Simulation summary

When Ga₃AgY₄ [Imm2] is calculated with r²SCAN, the maximum magnetic moment on an individual atom is 0.06 μB, the μ_0M_s is 0.03 T, the magnitude of the spin polarization at the Fermi level is 26 % and the min(E_non-FM) − EFM is 5 meV per magnetic atom.

When ScNiCaO₄ [Pc] is calculated with r2SCAN+U (remark: the magnetic order is undecided), the maximum magnetic moment on an individual atom is 1.67 μB, the μ_0M_s is 0.00 T and the min(E_non-FM) − EFM is 0.0 meV per magnetic atom.

When ScCoCu₂O₅ [Pna2₁] is calculated with r2SCAN+U, the maximum magnetic moment on an individual atom is 1.79 μB and the μ_0M_s is 0.00 T.

When Co₂MnMo [P3m1] is calculated with r²SCAN, the maximum magnetic moment on an individual atom is 3.74 μB, the μ_0M_s is 0.00 T, the magnitude of the spin polarization at the Fermi level is 0.00 % and the min(E_non-FM) − EFM is -12 meV per magnetic atom.

When RuSr₃Sb₃ [P6̄m2] is calculated with r²SCAN, the maximum magnetic moment on an individual atom is 1.55 μB, the μ_0M_s is 0.00 T, the magnitude of the spin polarization at the Fermi level is 0.00 % and the min(E_non-FM) − EFM is -45 meV per magnetic atom.

We ran r²SCAN on TaSrSO₇ [P1̄] and found that its maximum magnetic moment on an individual atom is 0.56 μB, its μ_0M_s is 0.00 T and its min(E_non-FM) − EFM is -14 meV per magnetic atom.

We ran r²SCAN on Ni₂₆La₃ [P3̄m1] (remark: the magnetic order is undecided) and found that its maximum magnetic moment on an individual atom is 0.79 μB, its μ_0M_s is 0.41 T, its magnitude of the spin polarization at the Fermi level is 58 % and its min(E_non-FM) − EFM is 4 meV per magnetic atom.

When SnCo₃Si [P6̄m2] is calculated with r²SCAN, the maximum magnetic moment on an individual atom is 1.43 μB, the μ_0M_s is 0.00 T, the magnitude of the spin polarization at the Fermi level is 0.00 % and the min(E_non-FM) − EFM is -17 meV per magnetic atom.